Calculated properties

r2SCAN run on InGaZnO₄ in the amorphous state, O atom (bonded to 1 In, 1 Ga and 1 Zn; 3.63 Å from the defect) at interstitial H (charge -1; as H on metal; nearest metals Zn at 1.7 Å, Ga at 1.8 Å, Zn at 2.7 Å, Ga at 2.9 Å and Zn at 3.0 Å) (remark: not checked against measurements; a learned potential made the glass; usually not the lowest form at this charge; without the cell's charged background, about 0.2 eV higher per unit of positive charge; with the core hole its sign may differ) finished: ΔEB(O 1s, initial state) with respect to the pristine-film O average = 0.08 eV, initial-state O 1s core-level binding energy shift relative to the same atom in the defect-free structure = -0.10 eV